Simulation summary

W4Cr3ReSn4 (Amm2) by SG4 => density of states within about 0.4 eV of the Fermi energy 0.507 states/eV per atom
Cd3BeS4 (#121) by DFT (PBEsol) => direction-averaged hole mass m_h (harmonic mean) 0.368 m₀, Voigt–Reuss–Hill shear modulus 24.78 GPa, Hill Young's modulus E_H 66.48 GPa, C11 91.23 GPa, C12 59.55 GPa
Al2K2S3Te (#5) by PET-OMat-S (machine-learned potential) => bulk modulus B_0 28 GPa
Ga2Li2Se3Te (#5) by DFT (r2SCAN) (remark: without LO-TO splitting) => highest Γ-point phonon frequency 340 cm⁻¹